Calculated properties

BiInSb4Te9, sheet, +1.6% biaxial strain in its plane
functional: DFT-PBE
mh* (harmonic average over directions): 0.431 m₀

HfSi7C8 in Pm
functional: TPSS
mh* (harmonic average over directions): 1.310 m₀

Ge5Si9 in R3m, -0.5% (10-10) biaxial strain
functional: DFT-PBEsol
remark: doubtful: the gap is so narrow that the bands may be inverted
mh* (harmonic average over directions): 0.170 m₀

orthorhombic zinc germanium nitride in Pna21
functional: DFT-PBE
mh* (harmonic average over directions): 0.442 m₀

ordered Ga0.625Al0.375N in P3m1
functional: DFT-PBEsol
mh* (harmonic average over directions): 0.682 m₀

CsSrF3 in Pm-3m
functional: r²SCAN+D3(BJ)
remark: doubtful
mh* (harmonic average over directions): 1.632 m₀

Mg2CdCaSe4 in Cm, (001)-plane biaxial strain: +3%, cell clamped out of plane
functional: DFT-PBEsol
mh* (harmonic average over directions): 0.713 m₀
elastic strain energy: 13.82 meV per atom
mean in-plane stress (negative in compression): 2.531 GPa

zinc metasilicate in C2/m, -1.5% [010] uniaxial strain
functional: GLLB-SC
remark: doubtful
mh* (harmonic average over directions): 1.341 m₀

Pb2HfTiO6 in R3m
functional: rev-vdW-DF2
mh* (harmonic average over directions): 0.625 m₀

chromium(II) iodide in P21, -3% [100] uniaxial strain
functional: PBE+D3(BJ)
remark: doubtful: the gap is so narrow that the bands may be inverted
mh* (harmonic average over directions): 2.003 m₀

Pb2ZrHfO6 in P4mm
functional: DFT-r2SCAN
mh* (harmonic average over directions): 0.626 m₀

GeBi2Sb2Te7 in P3m1, -2.4% (0001) biaxial strain
functional: rev-vdW-DF2
remark: doubtful: the gap is so narrow that the bands may be inverted
mh* (harmonic average over directions): 0.069 m₀

GeSi4C5 in R3m
functional: DFT-PBEsol
mh* (harmonic average over directions): 0.584 m₀

ordered AlP0.5As0.5 in P3m1, strained +3.6% in shear between [0001] and [1-100]
functional: PBEsol+D3(BJ)-ATM
mh* (harmonic average over directions): 0.356 m₀
elastic strain energy: 2.801 meV per atom
shear stress σs: 1.179 GPa

MgCdPb2O4 in I4mm, +1.6% (001) biaxial strain
functional: r²SCAN+rVV10
mh* (harmonic average over directions): 1.019 m₀
elastic strain energy: 4.221 meV per atom
mean in-plane stress (negative in compression): 2.384 GPa

CdZnSSe in Pmm2, at 1 GPa
functional: LDA (VWN)
mh* (harmonic average over directions): 0.216 m₀

ordered Ge0.5Si2.5N4 in Pm, (001)-plane biaxial strain: +1.5%, cell clamped out of plane
functional: DFT-PBE
mh* (harmonic average over directions): 1.097 m₀
mean in-plane stress (negative in compression): 7.561 GPa

NaSnP in P63mc, +2% (10-10) biaxial strain
functional: AM05
mh* (harmonic average over directions): 0.475 m₀
elastic strain energy: 3.601 meV per atom
mean in-plane stress (negative in compression): 1.254 GPa

LuSc2F9 in Cmmm
functional: DFT-PBE
remark: doubtful
mh* (harmonic average over directions): 2.811 m₀

Si2GeO6 in C222, +1% (010) biaxial strain
functional: DFT-r2SCAN
remark: doubtful
mh* (harmonic average over directions): 2.825 m₀

GeSi2N4 in Pm, (001)-plane biaxial strain: +2%, cell clamped out of plane
functional: DFT-PBE
mh* (harmonic average over directions): 1.178 m₀
mean in-plane stress (negative in compression): 9.365 GPa

gamma-germanium nitride
functional: DFT-PBE
remark: doubtful
mh* (harmonic average over directions): 0.972 m₀

ordered Si0.5Ge0.5 in R-3m, (0001)-plane biaxial strain: +1.5%, cell clamped out of plane
functional: PW91
remark: doubtful: the gap is so narrow that the bands may be inverted
mh* (harmonic average over directions): 0.060 m₀

ordered AlP0.25As0.75 in Cm
functional: DFT-PBEsol
mh* (harmonic average over directions): 0.318 m₀